DFT results

gas-phase reaction Cu(hfac)(PH3) → Cu(hfac) + PH3, hfac: hexafluoroacetylacetonato; PBE0-D3(BJ); d_reactant(Cu-P), leaving ligand: 2.119 Å; total Mayer-Wiberg bond order to the leaving ligand: 0.54; reciprocal of the compliance constant of the bond that breaks: 166 N/m; QTAIM charge of the leaving ligand in the reactant: 0.19 e; vertical bond dissociation energy, electronic energy only: 176 kJ mol⁻¹